Within HSE06, interstitial Fe in monoclinic HfO2 (space group P21/c) (charge +3, spin 3/2, about Ci symmetry, nucleus: O with 3 Hf at 2.07 to 2.08 Å, 3.63 Å from the atom with the most spin, mean of 2 alike) is found to have a principal ¹⁷O hyperfine value (smallest in size) of 0.01 MHz, a principal ¹⁷O hyperfine value (middle in size) of -0.16 MHz, a principal ¹⁷O hyperfine value (largest in size) of -1.37 MHz and a core-polarization part of the isotropic ¹⁷O hyperfine coupling of 0.13 MHz.
Within HSE06, Al on the Si site next to As on the Si site in α-quartz SiO2 (charge +1, spin 1/2, about C1 symmetry, nucleus: O with 1 Si at 1.60 Å and 1 Al at 1.68 Å, 2.77 Å from the atom with the most spin) (remark: HSE06, which gave the structure, may spread the hole too far) is found to have a principal ¹⁷O hyperfine value (smallest in size) of 8.05 MHz, a principal ¹⁷O hyperfine value (middle in size) of 8.40 MHz, a principal ¹⁷O hyperfine value (largest in size) of -31.0 MHz and a core-polarization part of the isotropic ¹⁷O hyperfine coupling of 10.9 MHz.